DFT results

Compound & Symmetry & System & Functional & Remark & Result \\
\hline
cubic silicon carbide & F-43m, no. 216 & (100) face, 19.6 Å slab, cut between atomic planes 1.09 Å apart, with Si outermost on one side and C on the other, reconstructed in a cell of 4.35 × 4.35 Å, on the side cut with C outermost, for the C atom 2.37 Å below the outermost atom & r2SCAN meta-GGA & may depend on the slab's thickness & net Bader charge -2.70 e; nearest C–Si separation 1.889 Å \\
hexagonal zirconium diboride & P6/mmm, no. 191 & (11-20) face, AlB2-type structure, 15.8 Å slab, with a stepped cut in a cell of 5.49 × 7.10 Å, on one of the slab's two faces, for the Zr atom 1.51 Å below the outermost atom & r2SCAN meta-GGA & - & net Bader charge 1.60 e; nearest Zr–B separation 2.473 Å \\
InP & F-43m & (111) surface, 20.5 Å slab, with a stepped cut in a cell of 8.35 × 8.35 Å at 60°, on one of the slab's two faces, for the outermost In atom & r2SCAN meta-GGA & may depend on the slab's thickness & q_Bader (lower of 2 distinct values) 0.81 e; q_Bader (higher of 2 distinct values) 0.84 e; distance from indium to the closest phosphorus atom (lesser of 2 distinct values) 2.497 Å; shortest In-P interatomic distance, higher of 2 distinct values 2.608 Å \\
cubic niobium carbide & Fm-3m, no. 225 & (111) face, 15.5 Å slab, with a stepped cut in a cell of 6.34 × 6.34 Å at 60°, on one of the slab's two faces, for the C atom 2.32 Å below the outermost atom & r2SCAN meta-GGA & r2SCAN probably overstates the clean faces' magnetism; may depend on the slab's thickness & net Bader charge -1.91 e; nearest C–Nb separation 2.25 Å \\
trigonal silica & P3121, no. 152 & (0001) face, α-quartz structure, 16.2 Å slab, cut between atomic planes 0.54 Å apart, with O outermost on both sides, reconstructed in a cell of 4.91 × 8.51 Å, for the O atom 0.06 Å below the outermost atom & r2SCAN meta-GGA & the slab may have begun to change phase, so it may depend on the thickness; the clean faces are a reconstruction, which may need heat to form; may depend on the slab's thickness & net Bader charge -1.63 e; nearest O–Si separation 1.607 Å \\
hexagonal IrAl3 & P63/mmc, no. 194 & (0001) face, Na3As-type structure, 15.5 Å slab, with a stepped cut in a cell of 8.53 × 8.53 Å at 60°, on one of the slab's two faces, for the outermost Al atom & r2SCAN meta-GGA & r2SCAN probably overstates the clean faces' magnetism; may depend on the slab's thickness & q_Bader (lower of 2 distinct values) 0.71 e; q_Bader (higher of 2 distinct values) 1.36 e; smaller of the 2 distinct shortest Al–Al distances 2.502 Å; nearest-neighbor Al–Al bond length, maximum of 2 distinct values 2.656 Å \\
rhombohedral lithium tantalate & R3c, no. 161 & (10-11) face, LiNbO3-type structure, 16.9 Å slab, with a stepped cut in a cell of 5.47 × 9.09 Å at 86°, on one of the slab's two faces, for the Li atom 0.71 Å below the outermost atom & r2SCAN meta-GGA & may depend on the slab's thickness; the slab may have begun to change phase, so it may depend on the thickness & net Bader charge 0.92 e; nearest Li–O separation 1.887 Å \\
rhombohedral bismuth & R-3m, no. 166 & (11-20) face, A7 structure, 15.9 Å slab, with a stepped cut in a cell of 7.85 × 8.69 Å at 108°, for the Bi atom 1.73 Å below the outermost atom & r2SCAN meta-GGA & may depend on the slab's thickness & net Bader charge -0.01 e; nearest-neighbour Bi-Bi distance 3.012 Å \\